Computed values

decomposition Al(CH3)2Cl* → Al(CH3)Cl* + CH3* on θ-CuAl2(101) with Al/Cu termination by optB88-vdW//rev-vdW-DF2 (remark: this method puts whole depositions too far uphill) => reaction energy (each species adsorbed separately) 0.07 eV